Computed values

Q: What does the relaxation of a second structure type (r2SCAN) give for cubic ZrO2 (Fm-3m)?
A: The calculated change of the functional's gap to the rutile form is 0.24 eV and the change of volume to the rutile form is 17.1 %.

Q: What does the relaxation of a second structure type (r2SCAN) give for IrSi2 (Fm-3m, #225)?
A: The calculated change of the functional's gap to the rutile form is 0.00 eV and the change of volume to the rutile form is 19.8 %.

Task: estimate the the relaxation of a second structure type (r2SCAN) result for Cs2O (Fm-3m).
Answer: calculated change of the functional's gap to the rutile form -1.71 eV and change of volume to the rutile form 14.0 %